At the DFT-HSE06 level, Si substituting for C (site 2 of 3) in Ta4TiC5 (R-3m) (1 in 20) shows a density of states within about 0.4 eV of the Fermi level of 0.246 states/eV per atom.

According to SCAN+rVV10, Ta₅S₈ (No. 12) has a density of states within about 0.4 eV of the Fermi level of 0.486 states/eV per atom.

According to DFT (LDA), Pb substituting for Mo in β-MoGe2 (I4/mmm) (1 in 9) has a density of states within about 0.4 eV of the Fermi level of 0.337 states/eV per atom.

According to DFT-r2SCAN, the neutral La vacancy in Cu₄FeLa₄BaO₁₃ (No. 83) (supercell size: 46 atoms) has a density of states within about 0.4 eV of the Fermi level of 0.165 states/eV per atom, a spin polarisation near the Fermi level of 10.49 %, a net spin moment of the cell of 9.35 μB and a largest spin moment on one atom of 3.466 μB.

According to DFT-PBEsol, fcc nickel has a density of states within about 0.4 eV of the Fermi level of 1.508 states/eV per atom, a spin polarisation near the Fermi level of -65.93 % and a largest spin moment on one atom of 0.637 μB. As measured, Ni (Fm-3m) has an ordered moment of 0.6 μB (fcc, for Ni, 0 K, neutron diffraction).

According to DFT-PBEsol, In replacing Bi in BiY₂O₂ (No. 139) (on 1 of 5 sublattice sites) has a density of states within about 0.4 eV of the Fermi level of 0.233 states/eV per atom.

According to DFT (LDA), AlCu₃ (No. 156) has a density of states within about 0.4 eV of the Fermi level of 0.304 states/eV per atom.

According to HISS, the neutral Ru vacancy (next to 3 Mo, 3 Ni and 6 Ru) in Ni₄Ru₃Mo (No. 8) (supercell size: 24 atoms) has a density of states within about 0.4 eV of the Fermi level of 0.680 states/eV per atom.